{"compound": "keatite (SiO2)", "space_group": "P43212", "system": "(113) surface", "method": "r2SCAN meta-GGA", "remark": "may be polar", "surface energy [J/m2]": 1.90, "measured": "SiO2 (amorphous): mean surface energy 0.27 J/m² (surface enthalpy)"}
{"compound": "Cr5Si", "space_group": "P-3m1", "system": "(10-11) facet, NM calculation", "method": "DFT (PBEsol)", "surface energy [J/m2]": 3.50}
{"compound": "Sr3Al2O6", "space_group": "I4/mmm", "system": "(001) facet", "method": "r2SCAN meta-GGA", "surface energy [J/m2]": 0.70}
{"compound": "Mg40CdZn7N32", "space_group": "Imm2", "system": "(211) facet", "method": "r2SCAN meta-GGA", "surface energy [J/m2]": 1.50}
{"compound": "Pd7In5", "space_group": "C2/m", "system": "(001) surface", "method": "r2SCAN meta-GGA", "surface energy [J/m2]": 0.97}
{"compound": "WIr2", "space_group": "Immm", "system": "(001) facet", "method": "r2SCAN meta-GGA", "surface energy [J/m2]": 3.09}
{"compound": "PrGeBi", "space_group": "Cmcm", "system": "(010) surface", "method": "r2SCAN+rVV10", "surface energy [J/m2]": 0.90}
{"compound": "Zn2SnSiAs4", "space_group": "I-4", "system": "(101) surface", "method": "r2SCAN+rVV10", "remark": "may be polar", "surface energy [J/m2]": 0.98}
{"compound": "MgGeAs2", "space_group": "I-42d", "system": "(001) surface", "method": "r2SCAN meta-GGA", "surface energy [J/m2]": 0.81}
{"compound": "Ni2HfSb", "space_group": "P63/mmc", "system": "(11-23) facet, NM calculation", "method": "r2SCAN meta-GGA", "remark": "perhaps lowered by a distortion", "surface energy [J/m2]": 0.90}
{"compound": "D022 TaPd3", "space_group": "I4/mmm", "system": "(114) surface", "method": "DFT-LDA", "surface energy [J/m2]": 2.62}
{"compound": "NbNi2", "space_group": "Fd-3m", "system": "(111) facet", "method": "r2SCAN meta-GGA", "surface energy [J/m2]": 2.45}
{"compound": "ErTi2Fe9", "space_group": "R-3m", "system": "(10-11) facet", "method": "r2SCAN meta-GGA", "surface energy [J/m2]": 2.38}
{"compound": "Zr2Ni6Cu", "space_group": "C2/m", "system": "(130) facet, NM calculation", "method": "r2SCAN meta-GGA", "surface energy [J/m2]": 2.27}
{"compound": "Ni5Pt", "space_group": "Cmmm", "system": "(111) facet", "method": "r2SCAN meta-GGA", "surface energy [J/m2]": 2.23}
{"compound": "YAgSnSb", "space_group": "P4/nmm", "system": "(113) facet", "method": "r2SCAN meta-GGA", "surface energy [J/m2]": 0.85}
{"compound": "TcCd11As24", "space_group": "C222", "system": "(110) surface", "method": "r2SCAN+rVV10", "surface energy [J/m2]": 0.57}
{"compound": "NiRh2", "space_group": "Immm", "system": "(001) surface", "method": "r2SCAN meta-GGA", "surface energy [J/m2]": 2.35}
{"compound": "NbNi2B2", "space_group": "Pmmn", "system": "(112) facet", "method": "r2SCAN meta-GGA", "surface energy [J/m2]": 2.47}
{"compound": "HgCd2SeS2", "space_group": "Cmc21", "system": "(110) facet", "method": "r2SCAN+rVV10", "surface energy [J/m2]": 0.40}
{"compound": "zinc-blende FeN", "system": "(111) facet, NM calculation", "method": "r2SCAN meta-GGA", "surface energy [J/m2]": 1.57}
{"compound": "Ca2ZnAsN", "space_group": "P21/m", "system": "(012) surface", "method": "r2SCAN+rVV10", "surface energy [J/m2]": 0.88}
{"compound": "Nb3AlC2", "space_group": "P63/mmc", "system": "(10-10) facet", "method": "DFT-LDA", "surface energy [J/m2]": 2.48}
{"compound": "Y3InO6", "space_group": "R-3", "system": "(0001) facet", "method": "r2SCAN meta-GGA", "surface energy [J/m2]": 1.45}